Simulation summary

Sn9Si (space group R3m) was studied in PET-OMat-S (machine-learned potential) (remark: without LO-TO splitting), where its top zone-centre optical mode equals 298 cm⁻¹.